First-principles data

compound; symmetry; case; method; remark; result
MoLa6O12; R-3; -; SevenNet-l3i5 (machine-learned potential); -; "modulus of rigidity (Hill average) 47.91 GPa; E_Hill 126.5 GPa; elastic stiffness coefficient c11 179.6 GPa; elastic stiffness coefficient c12 92.09 GPa; elastic stiffness coefficient c13 80.57 GPa; elastic stiffness coefficient c33 189.6 GPa"
Tl3AsSe3 (11-20) surface; R3m; 9.8 Å thick film; r²SCAN; -; "average nearest-neighbor distance 2.683 angstrom; geometric slab thickness excluding atomic radii 8.943 angstrom; smallest interatomic separation 2.369 angstrom"
Ni6PdFe; P-6m2; Mn-for-Ni substitution (site 1 of 2), 1 in every 18 substituted; HISS; -; "density of states N(E) averaged over approximately E_F ± 0.4 eV 0.232 states/eV per atom; spin polarization P close to the Fermi level -22.44 %; total spin moment per cell 29.82 μB; maximum spin magnetic moment on a single atom 4.161 μB"
ZnYMg; P31m; Al-for-Mg substitution, 1 in every 9 substituted; vdW-DF3-opt2; -; density of states N(E) averaged over approximately E_F ± 0.4 eV 0.714 states/eV per atom
Hg2RbCs; P-1; -; LDA; -; calculated band gap E_g 0.0 eV
SnMgSi2O6; -; neutral antisite Mg on the Si sublattice in a sheet, 30-atom simulation cell; r²SCAN; -; "z_max − z_min of the atomic positions 3.522 angstrom; average outward displacement of the defect's nearest neighbors 0.185 angstrom; greatest distance moved by any host atom 0.217 angstrom"
GaIr2Ti; I4/mmm; -; r²SCAN; -; density of states N(E) averaged over approximately E_F ± 0.4 eV 0.244 states/eV per atom
SnZrBa2O6; Fm-3m; P-for-O substitution, 1 in every 24 substituted; r²SCAN; -; "total spin moment per cell 1 μB; maximum spin magnetic moment on a single atom 0.411 μB"
SnAgCsCl6; P312; -; GGA-PBEsol; -; "lattice parameter a 6.775 angstrom; unit-cell parameter c 7.566 angstrom; crystallographic density D_x 3.159 g cm⁻³; average nearest-neighbor distance 2.594 angstrom; smallest interatomic separation 2.457 angstrom"
InScYN3; C2; Cd-for-In substitution (site 1 of 2), 1 in every 6 substituted; r2SCAN+rVV10; -; substitution energy E_sub 1.8 eV
Al2NiIrMo12; Pmm2; neutral interstitial N atom, 32-atom simulation cell; HISS; -; density of states N(E) averaged over approximately E_F ± 0.4 eV 0.519 states/eV per atom
CuF3; -; O-for-F substitution in a sheet, 1 in every 24 substituted; HSE06; doubtful; ionization potential (IP) 11.4 eV
AlV2N; P63/mmc; neutral antisite Al on the vanadium sublattice, 32-atom simulation cell; r²SCAN; -; "average outward displacement of the defect's nearest neighbors -0.034 angstrom; greatest distance moved by any host atom 0.041 angstrom"
RhFeTi4; P4/mmm; -; r2SCAN+rVV10; -; density of states N(E) averaged over approximately E_F ± 0.2 eV 0.754 states/eV per atom
MoTiSe4; Cm; 2D sheet, 2 monolayers; vdW-DF3-opt2; -; density of states N(E) averaged over approximately E_F ± 0.2 eV 0.601 states/eV per atom
NiPtBa6; P-31c; Pd-for-Pt substitution, 1 in every 4 substituted; LDA; doubtful: it includes the strain energy of another functional's geometry; substitution energy E_sub 0.7 eV
AlCoTi2 (11-20) surface; R3m; 7.1 Å thick film; GGA-PBEsol; -; specific surface energy 1.8 J/m²
HfMn4As2; P42/mnm; (100) surface, 10.4 Å film; mBEEF; doubtful; workfunction 4.6 eV
Sb2S3; -; 2D sheet; SOGGA; -; ionization potential (IP) 4.9 eV
Al2Ga2N3P; R3m; neutral antisite P on the Ga sublattice (next to 1 N), 32-atom simulation cell; GGA-PBEsol; -; greatest distance moved by any host atom 0.346 angstrom
Zr3CP (100) surface; Cmcm; 6.9 Å thick film; r²SCAN; -; density of states N(E) averaged over approximately E_F ± 0.2 eV 0.718 states/eV per atom
Al12Mo2NbTi; I4/mmm; neutral antisite Mo on the Al sublattice (next to 8 Al, 2 Nb and 2 Ti), 32-atom simulation cell; LDA; -; density of states N(E) averaged over approximately E_F ± 0.4 eV 0.450 states/eV per atom
PdTe; R3m; neutral Pd interstitial, 30-atom cell; GGA-PBEsol; -; density of states N(E) averaged over approximately E_F ± 0.4 eV 0.453 states/eV per atom
Si2AsNO; P21; -; HSE06+BSE; -; median optical transition energy E_med 5.872 eV